Calculated properties

According to r²SCAN+rVV10, a (101)-oriented surface of orthorhombic CaAu intermetallic [Cmcm] has an E_vac − EF of 3.0 eV.
At the r2SCAN level, a tetragonal tungsten molybdenum oxide WMo2O6(110) slab [P42/mnm] shows an E_vac − EF of 4.9 eV.
At the r²SCAN+rVV10 level, a hexagonal rubidium indium arsenide RbIn2As2(10-12) slab [P63/mmc] shows an E_vac − EF of 2.3 eV.
According to r2SCAN, the (11-20) surface of Zr2RuGa3 [P63/mmc] has an E_vac − EF of 4.1 eV.